DFT results

compound & space group & case & functional & remark & ionization potential [eV] \\
\hline
As1 Ga1 In1 P1 & Pmm2 & (010) surface, d$_{slab}$ = 18.3 Å & r²SCAN+rVV10 & - & 5.10 \\
Br2 S2 Zr1 & - & S$_\text{Br}^{×}$ in a sheet, 30-atom host supercell & PBEsol & doubtful & 6.03 \\
ferrous pseudobrookite (FeTi$_2$O$_5$) & - & (001) surface, d$_{slab}$ = 20.0 Å & HSE06 & - & 4.95 \\
ZrSnS4 & P21/m & sheet, 1 layer & rVV10 & - & 6.78 \\
SrGeF6 & R-3m & (11-20) surface, 7.1 Å film & LDA & - & 9.75 \\
C1 F2 Sc2 & R$\bar{3}$m & two-dimensional (2D) nanosheet, 3-layer & rev-vdW-DF2 & - & 5.18 \\
Ca1 Cu2 Ge1 S4 & I$\bar{4}$2m & (100) surface, d$_{slab}$ = 8.7 Å & HSE06 & - & 5.76 \\
Au1 Cs3 Ge4 & Pmmn & (100) surface, d$_{slab}$ = 7.1 Å & PBEsol & - & 2.42 \\
Se6 Sn2 Te1 & - & Se$_\text{Sn}^{×}$ in a sheet, 27-atom host supercell & HSE06 & doubtful & 5.92 \\
H4 I1 P1 & P4/nmm & two-dimensional (2D) nanosheet, 3-layer & vdW-DF-C09 & - & 6.52 \\
Cu2 O5 Y2 & C2/m & (010) surface, d$_{slab}$ = 7.8 Å & HSE06 & - & 4.70 \\
HfSn2S6 & - & sheet & LDA & - & 7.04 \\
Ba2SrSeO6 & Fm-3m & (110) surface, 8.8 Å film & r²SCAN & - & 4.93 \\
Hf1 O6 Pb1 Sr2 & P2$_1$/c & (010) surface, d$_{slab}$ = 8.8 Å & PBEsol & - & 6.13 \\
Cs1 Li1 Pb1 Se2 & - & (001) surface slab, ~10 Å thick, indexed on the ordered crystal's axes & mTASK & - & 3.61 \\
As1 Ga3 N1 Sb1 & Cm & (010) surface, d$_{slab}$ = 3.8 Å & r²SCAN & - & 5.50 \\